Compound; Method; Remark; Result
PbS(100)/CrCl3(0001); r²SCAN+rVV10; -; "work of separation (WoS) 0.286 J/m2; shortest nearest-neighbor distance across the interface 3.67 Å; interface dipole potential step ΔV -0.383 eV"
TbHg(110)/Lu2Si2O7(110); r²SCAN+rVV10; this method failed a lab check: work of separation; work of separation (WoS) 1.32 J/m2